Calculated properties

Within SevenNet-l3i5 (machine-learned potential), TaWGe2Si2 (space group P4/mmm) (remark: without LO-TO splitting) is found to have a top optical phonon of 463 cm-1.

A neutral O vacancy (V_O) (4-fold site) in BaAlP2O8 (space group P-3m1, trigonal) (36-atom supercell) was studied in DFT (PBEsol), where its density of states within about 0.4 eV of the Fermi level equals 0.395 states/eV per atom.

Within SOGGA, the (010) NaMn3O6 surface (space group C2/m, monoclinic) (8.4 Å thin film) is found to have an ionization energy of 4.72 eV.

Within DFT (PBEsol), Mn replacing Fe (Mn_Fe) in Sr2FeGa3 (space group P63/mmc, hexagonal) (substituted fraction x = 1/6) (remark: not the ground state) is found to have a density of states within about 0.4 eV of the Fermi level of 0.695 states/eV per atom, a spin polarisation near the Fermi level of -34.00 %, a net spin moment of the cell of 12.63 μB and a largest spin moment on one atom of 3.253 μB.

the (110) BaZnIn4 surface (space group Cmcm, orthorhombic) (4.5 Å thin film) was studied in DFT (r2SCAN), where its density of states within about 0.2 eV of the Fermi level equals 0.521 states/eV per atom.

Within r²SCAN+SOC, Cd replacing Au (Cd_Au) in YAu4 (space group C2/m, monoclinic) (substituted fraction x = 1/24) is found to have a density of states within about 0.4 eV of the Fermi level of 0.245 states/eV per atom.

Within DFT (r2SCAN), Ga substituting for Pt in Bi2Pt2O7 (space group Fd-3m) (1 in 8) is found to have a lattice constant a of 10.39 Å, a mean distance from the doped site to its 6 nearest neighbours of 2.015 Å and a change in volume per atom of -0.809 %.

P substituting for Ge (site 2 of 6) in Ge6Si5C (space group Pm) (1 in 12) was studied in MACE-MPA-0 (machine-learned potential), where its substitution energy equals -0.43 eV.

Within DFT (PBEsol), a neutral Al interstitial in GaAlNP (space group Pmn21) (32-atom cell) is found to have a calculated widest gap near the Fermi level of 0.274 eV and a calculated gap between filled and empty levels of 0.000 eV.

K2NaIrH6 (space group Fm-3m, cubic) was studied in SevenNet-l3i5 (machine-learned potential), where its volume equals 13.3 Å³/atom.

Ru substituting for Sn in LiNbO3-type ZnSnO3 (space group R3c) (1 in 8) was studied in hybrid DFT (HSE06), where its calculated gap between filled and empty levels equals 2.113 eV, its net spin moment of the cell equals 2 μB and its largest spin moment on one atom equals 1.620 μB.

the (010) barium nickel fluoride surface (space group Cmc21, orthorhombic) (21.6 Å thin film) was studied in hybrid DFT (HSE06), where its electron affinity equals 2.77 eV.

Ga replacing Al (Ga_Al) in Ag5Al2 (space group P-1, triclinic) (substituted fraction x = 1/8) was studied in DFT (r2SCAN), where its density of states within about 0.4 eV of the Fermi level equals 0.265 states/eV per atom.

Within DFT (PBEsol), a neutral Bi vacancy in MoBiF6 (space group R-3) (32-atom cell, from the pure elements) is found to have a defect formation energy of 0.72 eV.

A neutral Nb antisite on the Ta site (Nb_Ta) (3-fold site) in TaNbC2 (space group P31m, trigonal) (vs. pure elements, 36 atoms/cell) was studied in hybrid DFT (HSE06) (remark: doubtful: it includes the strain energy of another functional's geometry), where its defect formation energy equals -0.09 eV.

A neutral Ca vacancy (V_Ca) in CaAu3Al7 (space group R-3c, rhombohedral) (vs. pure elements, 44 atoms/cell) was studied in SG4 (remark: doubtful: it includes the strain energy of another functional's geometry), where its defect formation energy equals 3.29 eV.

the (110) Ta3VW4 surface (space group P4/mmm, tetragonal) (11.2 Å thin film) was studied in DFT (r2SCAN) (remark: doubtful), where its density of states within about 0.2 eV of the Fermi level equals 0.838 states/eV per atom.

Within DFT (r2SCAN), the (100) Mg2Zn2Al surface (space group P4/mbm, tetragonal) (6.6 Å thin film) is found to have a surface energy of 1.03 J/m2.

Within DFT (r2SCAN), the (001) surface of Gd2S3 (space group Pnma) (22.6 Å film) is found to have an electron affinity of 3.51 eV.

the (11-20) CaAuP surface (space group P63/mmc, hexagonal) (4.2 Å thin film) was studied in mBEEF (remark: doubtful: it includes the strain energy of another functional's geometry), where its surface energy equals 0.90 J/m2.

Within hybrid DFT (HSE06), the (10-10) CoNiW2P4 surface (space group P-3m1, trigonal) (8.6 Å thin film) is found to have a density of states within about 0.2 eV of the Fermi level of 0.331 states/eV per atom.

Within rev-vdW-DF2, a neutral Ca vacancy (V_Ca) (12-fold site) in Ca3Pt2Ga9 (space group C2/m, monoclinic) (vs. pure elements, 28 atoms/cell) (remark: doubtful: it includes the strain energy of another functional's geometry) is found to have a defect formation energy of 2.18 eV.

Within PET-OMat-S (machine-learned potential), MgPbSnS3 (space group P3m1, trigonal) is found to have a bulk modulus of 58 GPa.

the (100) ScFe4P2 surface (space group P42/mnm, tetragonal) (10.2 Å thin film) was studied in DFT (r2SCAN) (remark: doubtful: it includes the strain energy of another functional's geometry), where its surface energy equals 2.11 J/m2.